Computed values

r2SCAN+rVV10 run on P6/mmm BaAg5(0001) on P-4m2 Ga2AsP(100) [zincblende (110)] finished: shortest interfacial contact distance = 2.56 Å, interfacial dipole = -2.19 eV